Computed values

formula; space group; functional; specific heat at constant volume at 298 K [J/g·K]
Sr3Ni2O6 (strontium nickel oxide); R-3c; r²SCAN+U; 0.468
rock-salt NaCl; Fm-3m; DFT (r2SCAN); 0.815
Lu2Mo3O12 (lutetium molybdenum oxide); C2/c; DFT (r2SCAN); 0.377
In4AsP3; Amm2; r²SCAN+rVV10; 0.291
AuLaOSe; Cmme; DFT (r2SCAN); 0.214
VCu3Te3Se; R3m; DFT (r2SCAN); 0.268
ZnNdPO; R-3m; DFT (r2SCAN); 0.343
Cu2ScGaO4 (copper scandium gallium oxide); P-3m1; DFT (r2SCAN); 0.508
GaBiTeO6; P312; DFT (r2SCAN); 0.338
Zn2GaPN4; I-4; DFT (r2SCAN); 0.461
YbI2; P-3m1; r²SCAN+rVV10; 0.173
Y3BiS6; R-3; r²SCAN+rVV10; 0.346
Ba2GeTe2S2; P2_1/m; r²SCAN+rVV10; 0.248
Ca2PbAlF9 (calcium lead aluminum fluoride); P-1; r²SCAN+rVV10; 0.559
CoCrV4O12; P1; r²SCAN+U; 0.646
ScWN3 (scandium tungsten nitride); P2_1/m; DFT (r2SCAN); 0.329